Computed values

Within r2SCAN, GaAu3Cu3 [P63/m, No. 176] is found to have an elastic constant (C11) of 182 GPa, an elastic constant (C12) of 142 GPa, an elastic constant (C13) of 113 GPa, an elastic constant (C33) of 204 GPa and an elastic constant (C44) of 20.4 GPa.
Within r2SCAN, AgTi3S6 [R-3] is found to have an interband ε2 (0.5 eV) of 2.2, an interband ε2 (0.75 eV) of 1.5, an interband ε2 (1 eV) of 5.7, an interband ε2 (1.25 eV) of 9.6, an interband ε2 (1.5 eV) of 11 and an interband ε2 (2 eV) of 7.2.
Within r2SCAN+U+rVV10, MnHg3S2F6 [P-3m1, No. 164] is found to have a mean electron mass of 0.73 m_e.
Sc2CoPt [P4/mmm] was studied in r2SCAN, where its permittivity at 633 nm (ε1) equals -0.35 and its permittivity at 633 nm (ε2) equals 12.